Calculated properties

With r2SCAN+rVV10, we obtain for rutile TiO2 with 2 Y for Ti and 1 O vacancy in 8 formula units (lowest arrangement found, (001) film at +2% biaxial strain, space group Imm2) (remark: not checked against measurements) a strain energy with respect to the stress-free structure of 21.4 meV per formula unit and a mean biaxial stress (negative if compressive) of 4.7 GPa.
Calculations on the Ruddlesden-Popper phase Sr₄Ti₃O₁₀ ((001) film at -1% biaxial strain, space group Cmce) with DFT (PBEsol) (remark: not checked against measurements) yield a strain energy with respect to the stress-free structure of 40.8 meV per formula unit and a mean biaxial stress (negative if compressive) of -3.1 GPa.
With DFT (PBEsol), we obtain for Ruddlesden-Popper Sr2TiO4 ((001) film at +2% biaxial strain, space group Fmm2) (remark: not checked against measurements) a strain energy with respect to the stress-free structure of 59.1 meV per formula unit and a mean biaxial stress (negative if compressive) of 4.6 GPa.
With DFT-LDA, we obtain for SrZrO₃ crystallized in a perovskite lattice ((001) epilayer, +3% equibiaxial strain, Pnma) (remark: not checked against measurements) a strain energy with respect to the stress-free structure of 116.9 meV per formula unit and a mean biaxial stress (negative if compressive) of 9.3 GPa.
Calculations on TiO₂ in the rutile structure with Ti partially replaced by Al and Ta (1 and 1, respectively, in 8 formula units) (most stable configuration found, (001)-oriented film, 0% in-plane biaxial strain, Cm symmetry) with DFT-LDA (remark: not checked against measurements) yield a strain energy with respect to the stress-free structure of 0.0 meV per formula unit and a mean biaxial stress (negative if compressive) of 0.0 GPa.
With DFT (PBEsol), we obtain for rutile TiO₂ with 1 Ti replaced by Al and 1 interstitial hydrogen in a supercell of 8 formula units ((110) film, biaxial strain ε = -2%, minimum-energy configuration among those sampled, P1) (remark: not checked against measurements) a strain energy with respect to the stress-free structure of 39.9 meV per formula unit and a mean biaxial stress (negative if compressive) of -10.7 GPa.
Calculations on Hf-substituted anatase TiO₂ (1 Hf on Ti sites per 8 formula units) ((101)-oriented film under +2% biaxial strain, space group P1) with DFT-LDA (remark: not checked against measurements) yield a strain energy with respect to the stress-free structure of 25.3 meV per formula unit and a mean biaxial stress (negative if compressive) of 5.8 GPa.
Calculations on perovskite SrTiO3 ((001) film at +3% biaxial strain, space group Ima2) with r2SCAN+rVV10 (remark: not checked against measurements) yield a strain energy with respect to the stress-free structure of 72.8 meV per formula unit and a mean biaxial stress (negative if compressive) of 5.9 GPa.
With DFT (PBEsol), we obtain for rutile TiO2 with 1 Al for Ti and 1 interstitial H in 8 formula units (lowest arrangement found, (110) film clamped to the lattice of SnO2, space group P1) (remark: not checked against measurements) a strain energy with respect to the stress-free structure of 284.5 meV per formula unit, a mean biaxial stress (negative if compressive) of 15.8 GPa, an imposed in-plane lattice strain via the basal cell edge (+ = tensile) of 3.97 % and an in-plane strain imposed via lattice parameter c (positive = tensile) of 9.43 %.
With DFT-LDA, we obtain for (Al + F)-doped rutile TiO₂ (8-f.u. cell, 1 Ti replaced with Al, 1 O replaced with F) (most energetically favorable configuration examined, (110) film epitaxially constrained to the MoO₂ lattice, symmetry P1) (remark: not checked against measurements) a strain energy with respect to the stress-free structure of 169.2 meV per formula unit, a mean biaxial stress (negative if compressive) of -4.2 GPa, an imposed in-plane lattice strain via the basal cell edge (+ = tensile) of 6.11 % and an in-plane strain imposed via lattice parameter c (positive = tensile) of -5.37 %.
With DFT (PBEsol), we obtain for TiO₂:Al (rutile, 2 Al_Ti + 1 V_O in 16 f.u.) (pseudomorphic (110) film on IrO₂, lowest-energy arrangement identified, monoclinic Cm) (remark: not checked against measurements; the rutile cell can't hold a distortion that may lower it; for one orientation of the dopants) a strain energy with respect to the stress-free structure of 138.2 meV per formula unit, a mean biaxial stress (negative if compressive) of 7.9 GPa, an imposed in-plane lattice strain via the basal cell edge (+ = tensile) of -2.35 % and an in-plane strain imposed via lattice parameter c (positive = tensile) of 7.56 %.
Calculations on anatase TiO2 with 1 Sn for Ti in 8 formula units ((101) film at +2% biaxial strain, space group Cm) with r2SCAN+rVV10 (remark: not checked against measurements) yield a strain energy with respect to the stress-free structure of 25.1 meV per formula unit and a mean biaxial stress (negative if compressive) of 5.6 GPa.